Calculated properties

[r2SCAN] cubic NaRhAs (P2_13): formation energy per atom = -0.36 eV per atom
[r2SCAN+rVV10] orthorhombic Li5BO4 (Pbca): formation energy per atom = -2.26 eV per atom
[r2SCAN] tavorite-type LiAl(PO4)F: formation energy per atom = -2.97 eV per atom
[r2SCAN] Mn2Ag15O3 (C2/m): formation energy per atom = -0.46 eV per atom
[r2SCAN] cubic Th3PbN (Pm-3m): formation energy per atom = -0.81 eV per atom
[PBE] trigonal NiMn2Cl6 (P-31m): formation energy per atom = -0.96 eV per atom
[r2SCAN+rVV10] orthorhombic Nb3N3Br2F (Pmmn): formation energy per atom = -1.44 eV per atom
[r2SCANh] LiBeBN2 (Cccm): formation energy per atom = -1.09 eV per atom
[r2SCAN+rVV10] Pb3Bi2Sn3S9 (R3m): formation energy per atom = -0.51 eV per atom
[PBE] orthorhombic Ta4SnTe (Pmma): formation energy per atom = -0.06 eV per atom
[r2SCAN] tetragonal YFe4Pt2 (P4_2/mnm): formation energy per atom = -0.42 eV per atom
[r2SCANh] monoclinic LaTiO3Cl (C2/m): formation energy per atom = -3.44 eV per atom
[PBE] monoclinic LaBC8 (C2/m): formation energy per atom = -0.10 eV per atom
[HSE06] Mn2SiO4 (Pnma): formation energy per atom = -2.40 eV per atom [experimental value: formation enthalpy = -1730.5 kJ/mol (298 K)]
[r2SCAN+rVV10] monoclinic Li5PO (C2/m): formation energy per atom = -1.28 eV per atom
[r2SCAN] ScH3 (P63/mmc): formation energy per atom = -0.60 eV per atom
[r2SCAN] monoclinic BaRh4O8 (C2/m): formation energy per atom = -1.33 eV per atom
[PBE] YAuAl (Pnma): formation energy per atom = -0.83 eV per atom
[r2SCAN] ZrPdAl (P-62c): formation energy per atom = -0.80 eV per atom
[r2SCAN] orthorhombic CsRbO (Imma): formation energy per atom = -1.06 eV per atom
[r2SCAN+rVV10] tetragonal KLaTc2O6 (P4/mmm): formation energy per atom = -2.38 eV per atom
[r2SCAN+D4] rhombohedral S2O2Cl5 (R3), no spin: formation energy per atom = -0.49 eV per atom
[r2SCAN] tetragonal Li2AgNbO4 (I-42m): formation energy per atom = -2.14 eV per atom
[r2SCAN+U] triclinic NaSrTiRuO6 (P-1): formation energy per atom = -2.47 eV per atom